HSE06 + spin-orbit coupling run on GaN/In0.25Al0.75N on GaN(10−10) finished: band offset CBM(second layer) − CBM(first layer) = -0.013 eV, calculated bandgap of the second layer = 3.526 eV
r2SCAN meta-GGA run on La3Os (Pnma) finished: zz component of the Os electric-field-gradient tensor in its principal axis system = 28.2 ×10²¹ V/m², EFG asymmetry (Os) = 0.23, absolute value of the nuclear quadrupole coupling constant of osmium = 586 MHz, highest Os NQR frequency = 296 MHz
r2SCAN meta-GGA run on CaGe2NbO7 (C2) finished: square root of the per-axis mean-square displacement (MSD) of Ca at 298 K = 0.111 Å, square root of the per-axis mean-square displacement (MSD) of Ge at 298 K = 0.071 Å, square root of the per-axis mean-square displacement (MSD) of Nb at 298 K = 0.066 Å, square root of the per-axis mean-square displacement (MSD) of O at 298 K = 0.101 Å
r2SCAN meta-GGA run on SrYSi4N7 (P63mc), neutral Y-site vacancy, Y-rich growth conditions (remark: ends as Sr on Y's site beside a vacancy of Sr) finished: formation enthalpy = 11.39 eV
r2SCAN meta-GGA run on Ba2SrCaNi (P4/mmm) finished: zz component of the Ni electric-field-gradient tensor in its principal axis system = -2.08 ×10²¹ V/m², EFG asymmetry (Ni) = 0.00, absolute value of the nuclear quadrupole coupling constant of nickel = 8.13 MHz, highest Ni NQR frequency = 4.07 MHz
r2SCAN with HSE06 band edges run on Li8PbO6 (R-3), Pb self-interstitial, in the growth environment that most promotes this defect finished: formation energy E_f of the defect with charge +4 for a Fermi level at the top of the valence band = -4.47 eV, formation energy E_f of the defect with charge +3 for a Fermi level at the top of the valence band = -2.73 eV, formation energy E_f of the defect with charge +2 for a Fermi level at the top of the valence band = -1.00 eV, formation energy E_f of the defect with charge 0 for a Fermi level at the top of the valence band = 5.21 eV
r2SCAN meta-GGA run on Zn5SeS4 (I-4m2) finished: polaron mass for holes = 0.84 m0
r2SCAN with HSE06 band edges run on ZnTiF6 (R-3), Nb incorporated on the Ti sublattice, in the growth environment that most promotes this defect (remark: further charges may be stable) finished: formation energy E_f of the defect with charge +1 for a Fermi level at the top of the valence band = -5.26 eV, formation energy E_f of the defect with charge 0 for a Fermi level at the top of the valence band = 0.26 eV
HSE06 hybrid DFT run on Sr2Sn (Pnma), H interstitial (remark: further charges may be stable) finished: (1+/1-) thermodynamic transition level above the valence band edge = 0.04 eV, (1+/1-) thermodynamic transition level below the conduction band edge = 0.55 eV
r2SCAN meta-GGA run on skutterudite NiP3 finished: CIELAB red-green coordinate a* = -7
r2SCAN meta-GGA run on Sc2Rh5AuB2 (P4/mbm) finished: absolute value of the nuclear quadrupole coupling constant of gold = 50.5 MHz, highest Au NQR frequency = 25.2 MHz
r2SCAN + spin-orbit coupling run on Cr2GaC (R-3m) finished: magnetic anisotropy constant K = -0.24 MJ/m³, magnetocrystalline anisotropy energy = -0.036 meV per magnetic atom
r2SCAN + spin-orbit coupling run on Ba2PdIrO6 (I4/m) finished: m_L(Ir) with spins along the c direction = -0.010 μ_B, m_orb(Ir) for M ∥ [1 0.17 0] = -0.024 μ_B
r2SCAN meta-GGA run on AgZnGaS3 (Cm) finished: u_rms(Ga) along a at 298 K = 0.098 Å, rms displacement u_rms of Ga along [010] at T = 298 K = 0.099 Å, rms displacement of Ga along c at 298 K = 0.103 Å, u_rms(S) along a at 298 K = 0.102 Å, rms displacement u_rms of S along [010] at T = 298 K = 0.108 Å, rms displacement of S along c at 298 K = 0.104 Å
r2SCAN meta-GGA run on CaPt3B (P-6m2) finished: zz component of the Pt electric-field-gradient tensor in its principal axis system = -21.8 ×10²¹ V/m², EFG asymmetry (Pt) = 0.39
r2SCAN + spin-orbit coupling run on Gd2Mn3Sb4S12 (P-1) finished: magnetic anisotropy constant K = 0.070 MJ/m³, magnetocrystalline anisotropy energy = 0.040 meV per magnetic atom